Simulation summary

formula & space group & case & theory & remark & result \\
\hline
Ba$_{2}$LaMoO$_{6}$ & C2/m & (11$\bar{1}$) surface plane, outermost layer O, subsurface Ba, from the bulk band edges & hybrid DFT (HSE06) & - & CBM depth below vacuum 1.1 eV \\
monoclinic ZrO$_{2}$ & P2$_{1}$/c & Ca at the Zr position complexed with Sc at the Zr position (CaZr–ScZr) & hybrid DFT (HSE06) & the host may rearrange around Ca_Zr–Sc_Zr(0); the host may rearrange around Ca_Zr(0); the host may rearrange around Sc_Zr(+1) & E$_{bind}$ for Fermi level at the host's own trapped hole's level (energy cost of separating the pair) 0.68 eV \\
AgCd$_{2}$InS$_{4}$ & I$\bar{4}$2m & Sr at the Ag position (SrAg) & r2SCAN+rVV10 with HSE06 band edges & - & trap level E$_{t}$ − E$_{v}$ (0/+) 1.74 eV; trap depth E$_{c}$ − E$_{t}$ (0/+) 0.02 eV \\
SrZn$_{2}$(AsO$_{4}$)$_{2}$ & P2$_{1}$/c & vacancy on the Sr sublattice (VSr), under the most favorable growth conditions for the defect & r2SCAN with HSE06 band edges & further charges may be stable & energy of formation for net charge +2 with the electron chemical potential at the VBM 3.55 eV; energy of formation for net charge +1 with the electron chemical potential at the VBM 4.52 eV; energy of formation for net charge 0 with the electron chemical potential at the VBM 4.98 eV; energy of formation for net charge -1 with the electron chemical potential at the VBM 5.71 eV; energy of formation for net charge -2 with the electron chemical potential at the VBM 7.89 eV \\
HfSiO4 & I41/amd & vacancy of Hf next to a vacancy of O & DFT (r2SCAN) & the host may rearrange around v_Hf–v_O(+2) & metastable trap level E$_{t}$ − E$_{v}$ (+/2+) 0.20 eV \\
Sc$_{5}$Ge$_{1.5}$Si$_{1.5}$ & P6$_{3}$/mcm & random solid solution & DFT (r2SCAN) & - & atomic volume 20 Å^3/atom \\
monoclinic LaBO$_{3}$ & - & Cl at the O position (ClO), at (0.83, 0.25, 0.88), Wyckoff 2e, for the growth condition that minimizes the defect's E$_{f}$ & r2SCAN with HSE06 band edges & - & defect formation energy at mid-gap 2.01 eV \\
FeNi$_{3}$ & C2/m & (20$\bar{1}$) surface plane, outermost layer a half layer of Fe, subsurface Ni & DFT (r2SCAN) & - & atom-projected moment m of the Fe atoms closest to the surface 3.15 Bohr magnetons; atom-projected moment m of the Ni atoms closest to the surface 0.88 Bohr magnetons \\